DFT results

Ge4SeS3 (space group No. 2), Al interstitial (Al_i), an ordered alloy; HSE06; d_min(Al–S), q = +3: 2.25 Å; d_min(Al–S), q = +1: 2.25 Å